Simulation summary

HSE06-D3(BJ)//r²SCAN+rVV10 predicts that HfCl4 adsorbed on a full inhibitor layer of acetylacetone (enol) (bound by Hacac + OH* → C5H7O2* + H2O; 2.0 per nm²), less one molecule per cell, on amorphous TiO<sub>2</sub> film surface with an areal OH density of 4.1/nm² (1.46 nm² supercell) (remark: not checked against measurements; a better pose may have been missed; one patch of a glass that a learned potential made) has an energy change on adsorption of the intact molecule (negative if bound) of -1.96 eV.